Simulation summary

Formula, Symmetry, Case, Method, E_f [eV]
triclinic Ca15Ge8SiO32, P1, "neutral Ge-site vacancy (V_Ge), Ge-rich", DFT (r2SCAN), 0.17
α-aluminum oxide, -, "neutral O-site vacancy (V_O), O-rich", hybrid DFT (HSE06), 7.13